TiSn3S4Te4 (space group C2); HSE; DOS within ~0.4 eV of EF 0.232 states/eV per atom